DFT results

C3 Si2 Ta1 (No. 156), [0001] axis strained by +2%, remaining dimensions unchanged by HSE06 => calculated band gap 0.00 eV